Simulation summary

When a dilute As impurity in Ir₂Si in Pnma is calculated with DFT (r2SCAN), the dissolution energy of arsenic is 0.33 eV, the enthalpy of solution of As at saturation is 1.16 eV and the As solute misfit volume ΔV is 3.2 Å^3. When a Niᵢ center in Fe₅AlSi₄ in P4/mmm is calculated with DFT (r2SCAN) (remark: with the framework broken), the binding energy of a single interstitial Ni atom is -5.14 eV. When a Niᵢ center in monoclinic ZrO₂ in P2₁/c is calculated with DFT (r2SCAN), the binding energy of a single interstitial Ni atom is -3.60 eV, the volume occupied by a single inserted Ni atom is 7.8 Å^3 and the net cell magnetic moment change ΔM for one added Ni atom is 0.00 Bohr magnetons. When NiMo6Te8 in P1 is calculated with DFT (r2SCAN), the calculated band gap is 0.00 eV. When SrTb2Se4 (Pnma) is measured, the density is 6.14 g/cm³ (CaFe2O4 type, X-ray density). When SrTb₂Se₄ in Pnma is calculated with hybrid DFT (HSE06), the D_calc is 6.10 g/cc and the formation energy ΔE_cp relative to the most competing phases is -18 meV per atom. When a dilute Pb impurity in Zr₂CN in R-3m is calculated with DFT (r2SCAN), the dissolution energy of lead is 5.13 eV, the enthalpy of solution of Pb at saturation is 5.13 eV and the Pb solute misfit volume ΔV is 8.9 Å^3. We ran DFT (r2SCAN) on In2Hf4N3 in P-3m1 and found that its D_calc is 11.88 g/cc, its cohesive energy is 6.27 eV per atom and its total density of states (TDOS) at E_F is 0.349 per eV per atom. We ran HSE06+D3 on AgMgGaTe₃ in C222₁ and found that its mean atomic volume is 30.1 Å³ per atom. When the Ti₂PdCu₂(110) surface in P4/nmm is calculated with RPBE, the energy of chlorine adsorption with the revised Perdew–Burke–Ernzerhof (RPBE) functional is -1.989 eV, the OH adsorption energy using the revised PBE functional of Hammer, Hansen and Nørskov is -1.66 eV and the RPBE ΔΔE_ads (Cl − OH) is -0.33 eV. We ran DFT (r2SCAN) on delafossite AgGaO₂ in R-3m and found that its minimum swap energy ΔE_swap over pairs of unlike atoms is 5.32 eV. We ran DFT (r2SCAN) on YZr2N2 in Immm and found that its shear modulus is 104 GPa and its Young's modulus of elasticity is 254 GPa. When Na₅GdMo₄O₁₆ in I4₁/a is calculated with hybrid DFT (HSE06), the calculated band gap is 5.41 eV.